SrPtGa3 [#63] / r2SCAN / shear modulus: 41.8 GPa / Young's modulus (Y): 107 GPa / Poisson's ratio: 0.28 / density: 8.12 g/cm3 / incompressibility K: 79.2 GPa / universal anisotropy index A^U: 0.36
RbCaBiBr6 [#149] / r²SCAN+rVV10 / enthalpy of formation: -1.58 eV per atom
Pd6AuIn5 [#71] / r2SCAN / NN Pd–In separation: 2.75 Å / NN Pd–Au separation: 2.88 Å
BiSbO3 [R-3] / r²SCAN+rVV10 / cell volume per atom: 15.6 Å^3/atom
BaCoTeO5 [#15] / r²SCAN+U / Te 5p orbital occupancy per atom: 1.2 / Te 5p-band center vs. VBM (occupied states): -6.03 eV / O 2p orbital occupancy per atom: 5.2 / O 2p-band center vs. VBM (occupied states): -2.85 eV
K2RuO3(OH)2 [#19] / r2SCAN / H 1s orbital occupancy per atom: 0.3 / H 1s-band center vs. VBM (occupied states): -6.11 eV
CaMnAl9 [#194] / r2SCAN / Mn 3d orbital occupancy per atom: 6.2 / centroid of the occupied Mn 3d PDOS (EF = 0): -1.88 eV / Al 3p orbital occupancy per atom: 2.2 / centroid of the occupied Al 3p PDOS (EF = 0): -3.68 eV
La3Fe2Ru4 [P-1] / r2SCAN / largest sphere-integrated spin magnetisation: 2.95 μB
Au5Sn4Sb [#166] / r2SCAN / ⟨V_Bader⟩(Au): 25.2 Å3 / ⟨V_Bader⟩(Sn): 20.4 Å3 / ⟨V_Bader⟩(Sb): 22.7 Å3
Na3TbTm2Te6 [#12] / r²SCAN+rVV10 / enthalpy of formation: -1.55 eV per atom
Zn2SiF8 [C2/m] / r2SCAN / c-axis hole mass mh,c: 1.2 m0 / mh* along a: 15 m0
MnPd4In3 [#123] / r2SCAN / μ0M: 0.38 T / spin polarization ratio at the Fermi level: -10 %
K3Y3TcO8 [#166] / r2SCAN / basal-plane hole effective mass: 2.4 m0 / c-axis hole mass mh,c: 7.0 m0
Y3Ag2In3 [P-62m] / r2SCAN / In 5p orbital occupancy per atom: 2.3 / centroid of the occupied In 5p PDOS (EF = 0): -2.23 eV
Lu7YO12 [#24] / r2SCAN / Lu 5d orbital occupancy per atom: 1.2 / Lu 5d-band center vs. VBM (occupied states): -2.56 eV / Lu 4f orbital occupancy per atom: 14 / Lu 4f-band center vs. VBM (occupied states): -1.61 eV / Y 4d orbital occupancy per atom: 1.2 / Y 4d-band center vs. VBM (occupied states): -2.52 eV
Sc3Ir4Zn [P4/mmm] / r2SCAN / spectral position of the reflectivity minimum: 410 nm / dip reflectance: 35 %